DFT results

formula  space group  case  method  remark  result
MoN  P63/mmc  Lu substituting for Mo (site 1 of 2), 6.25% Lu  HSE06  -  mean density of states in a window of roughly ±0.4 eV centred on E$_{F}$ 0.292 states/eV per atom
Cu2ZnSiS4  Pc  Bi substituting for Si, 1 in 4  optB86b-vdW  doubtful: the moment doesn't fit the electron count, so bands are partly filled on this k-mesh  total magnetization of the cell 0.801 μB; largest single-site spin moment (m$_{max}$) 0.079 μB
Au1 O2 Sr1  R-3m, rhombohedral  -  r2SCAN+D3(BJ)-ATM  -  mean density of states in a window of roughly ±0.4 eV centred on E$_{F}$ 1.136 states/eV per atom
(100) Cu2 In1 Pd8 surface  C2/m, monoclinic  19.8 Å film  PBEsol  -  surface energy 1.91 J/m2
Cr1 Ir2 Zn1  P4/mmm, tetragonal  -  PBEsol  without LO-TO splitting  highest Γ-point phonon frequency 299 1/cm
B2 Ta3  -  (101) thin film, about 9 Å thick  HSE06  -  mean density of states in a window of roughly ±0.2 eV centred on E$_{F}$ 0.333 states/eV per atom
Ca2 Pb2 S3 Te1  I4/mmm, tetragonal  -  r2SCAN  -  cell volume per atom 27.4 Å^3/atom
Al2 As1 Sb1  Pm, monoclinic  neutral point defect $\mathrm{Al_{i}}$, 24-atom cell  r2SCAN  -  maximum host-atom displacement Δr$_{max}$ 0.120 angstrom
Bi1 In2 La1 Te4  P2/m, monoclinic  point defect $\mathrm{Cd_{Bi}}$, 1 in 4  r2SCAN  -  unit-cell parameter a 7.933 angstrom; length of lattice vector b 4.552 angstrom; c 8.198 angstrom; average distance from the impurity site to the 6 nearest atoms 3.146 angstrom; change in average atomic volume -2.555 %
S1 Sb5 Sr8  I-4, tetragonal  neutral point defect $\mathrm{V_{Sb}}$ (site 1 of 2), 28-atom cell  r2SCAN  -  average outward relaxation of the first-neighbor shell around the defect 0.119 angstrom; maximum host-atom displacement Δr$_{max}$ 0.205 angstrom
(100) Ga1 I5 Rb4 surface  I4, tetragonal  22.5 Å film  r2SCAN  -  average nearest-neighbor distance 3.423 angstrom; film thickness (nucleus to nucleus) 22.04 angstrom; minimum nearest-neighbour distance 2.944 angstrom
Hg1 Mg1 Te4 Zn2  P3m1, trigonal  neutral point defect $\mathrm{Hg_{Mg}}$, 32-atom cell, from the pure elements  PBEsol  -  formation energy E$_{f}$ 1.38 eV